DFT results

polar Pca2_1 HfO2(001) slab between the (111) faces of two copper electrodes shorted together, 8 cation planes thick, fcc Cu strained to fit the film, abrupt single-domain model, polarization counted from cubic fluorite
functional: LDA on r²SCAN+rVV10 geometries
remark: not checked against measurements; the electrode is strained by up to 5.3%
out-of-plane electric field in the film (negative when opposite to the polarization): 3.1 MV/cm

3C-SiC (space group F-43m), B on C's site next to B on C's site, 3C polytype, charge -1, spin 1/2, about C2v symmetry, nucleus: B with 4 Si at 1.92 to 1.97 Å, part of the defect and with the most spin, mean of 2 alike
functional: DD-PBE0 on HSE06 geometries
isotropic hyperfine parameter a for ¹¹B: 20.6 MHz
¹¹B anisotropic hyperfine constant b (A∥ = a + 2b): 16.6 MHz
C_Q(¹¹B): 1.42 MHz
local spin population from Voronoi analysis: 0.232 electrons

H-terminated Si(111) (apart from the reaction site), band of the rock of BH3 bonded to Si (2 modes per cell) at the reacting site after the step B2H6(g) → BH3* + BH3(g) (at two neighbouring top atoms (bare Si and bare Si)), 1.2 nm² cell
functional: r²SCAN+rVV10
remark: not checked against measurements; the product may have lower forms
out-of-plane IR intensity per cell: 4.9 km/mol

zinc blende GaAs, Rh_Ga center, net spin 0 μB at charge +2 and 1 μB at charge +1
functional: DD-r²SCAN
E(2+/1+) - E_VBM: 0.03 eV
E_CBM - E(2+/1+): 1.32 eV

P-4m2 Si3Ge with 7.5×10²⁰ Mn atoms/cm³ occupying 2.08% of the Si positions, ordered alloy, periodic array of neutral dopants, site beside 2 Si and 2 Ge, at the undoped r2SCAN lattice, a competing form, moved to the site beside 4 Si, site symmetry -42m
functional: r2SCAN meta-GGA
remark: not checked against measurements
energy relative to the favored configuration with site symmetry mm2: 0.18 eV
mean nearest-neighbour distance of manganese: 2.410 Å
Mn off-center displacement: 0.00 Å
spin magnetic moment per dopant atom: 3 μ_B

isolated Bi(ads) at step B (triangular microfacet) of Pd(111)
functional: transition-state theory on PBEsol
remark: the same calculation in r2SCAN+rVV10 missed its lab check on barriers; the program warned about an electronic state
interlayer mass-transport rate per path, hopping mechanism, downward, at 25 °C: 0.0031 s⁻¹
interlayer mass-transport rate per path, hopping mechanism, downward, at 100 °C: 2.8 s⁻¹
interlayer mass-transport rate per path, hopping mechanism, downward, at 250 °C: 6300 s⁻¹
interlayer mass-transport rate per path, hopping mechanism, downward, at 400 °C: 460000 s⁻¹

HfSiO4 (space group I4_1/amd), Ni_Si center
functional: r²SCAN with HSE06 band edges
remark: such peaks were too low in GaN; this method missed its lab check on levels
emission peak energy for radiative hole capture in charge state -2: 2.93 eV

ScAl (space group Pm-3m), Ca_Sc center
functional: r2SCAN meta-GGA
Ca Bader charge: 1.16 e
local magnetic moment on Ca: 0 μ_B
V_rel: 9.2 Å^3
nearest Ca–Al separation: 3.01 Å
nearest Ca–Sc separation: 3.35 Å